Calculated properties

1. (001) face of fluorinated anatase TiO2 with a terminal F coverage of 4.7 per nm², etch step HCl(g) → Cl (on 1 Ti) + H (on 1 O), with the surface's Ti-F formed (HCl splitting its H-Cl bond, starting over Ti and O), periodic surface cell, 1.28 nm² in area: r²SCAN+rVV10 Cl-H distance at the transition state (a bond that the reaction breaks) 1.37 Å, lower bound on the transition state's imaginary frequency 339 cm-1